We ran TM on PbSn2HgSe4 (Imma) (Imma-type order, 46% pairs of dissimilar atoms) (remark: doubtful) and found that its density of states within about 0.4 eV of the Fermi energy is 0.291 states/eV per atom. When SrGaTaO5 (C2/c) is calculated with HSE06, the calculated lowest direct bandgap is 5.289 eV. We ran BEEF-vdW on Nb5Cd (Cmmm) and found that its mean atomic volume is 19 Å3/atom. We ran r2SCAN on RuCo2CuAl4 (I4/mmm) and found that its formation energy is -0.5 eV per atom. When C6H10Te6 (C2) (6 GPa) is calculated with OFR2, the density of states within about 0.4 eV of the Fermi energy is 0.161 states/eV per atom. When CaGeTe2 (P4/mmm) is calculated with r2SCAN+SOC (remark: doubtful: it includes the strain energy of another functional's geometry), the formation energy is -0.9 eV per atom. We ran TPSS on TiAg3 (Fm-3m) and found that its calculated E_gap is 0.0 eV. We ran rVV10 on C9H5F3MoO3 (P1) (8 GPa) (remark: doubtful) and found that its hole eff. mass (directional harmonic avg.) is 5.000 m_0.